The (010) face of monoclinic RbGeF2Cl (P2_1/m, no. 11) (9.0 Å slab) was studied in r2SCAN-L, where its CBM depth below vacuum equals 2.09 eV.
The (010) face of monoclinic InAgMgSe3 (Cm, no. 8) (8.5 Å slab) was studied in r2SCAN, where its CBM depth below vacuum equals 4.12 eV.
The (010) surface of AgInTe2 (Pna21) (4.5 Å film) was studied in N12-SX, where its CBM depth below vacuum equals 3.21 eV.
The (100) face of monoclinic SnZrS4 (P2_1, no. 4) (18.7 Å slab) was studied in PBEsol, where its CBM depth below vacuum equals 5.87 eV.
The (001) face of monoclinic Sn2GeSi2 (C2/m, no. 12) (11.5 Å film with H-terminated surfaces) was studied in LDA, where its CBM depth below vacuum equals 3.93 eV.
A two-dimensional (2D) nanosheet of monoclinic CdAg2P2S6 (C2/c, no. 15) (2 layers thick) was studied in rVV10, where its CBM depth below vacuum equals 4.64 eV.
Within rev-vdW-DF2, the (100) face of tetragonal B3N2P (I-4m2, no. 119) (6.9 Å slab) is found to have a CBM depth below vacuum of 4.70 eV.
Within rSCAN, a two-dimensional (2D) nanosheet of orthorhombic Ge2STe (Pmc2_1, no. 26) (2 layers thick) (remark: doubtful) is found to have a CBM depth below vacuum of 3.52 eV.
Within HSE06, the (100) face of monoclinic CaP3 (C2/m, no. 12) (7.9 Å slab) is found to have a CBM depth below vacuum of 3.86 eV.
Within PBEsol, the (100) face of tetragonal ScSr2O3Cl (P4/nmm, no. 129) (4.1 Å slab) is found to have a CBM depth below vacuum of 1.93 eV.
The (11-20) face of rhombohedral Bi2HgRb2Cs2 (R-3m, no. 166) (15.9 Å slab) was studied in LDA, where its CBM depth below vacuum equals 2.74 eV.
The (001) surface of VSi2O6 (C2/c) (5.0 Å film) was studied in PBEsol, where its CBM depth below vacuum equals 4.92 eV.